First-principles data

## Sr$_{3}$Cu$_{2}$Ge$_{3}$(110) slab (Cmcm), 7.9 Å thick
HSE12s results
work function: 3.0 eV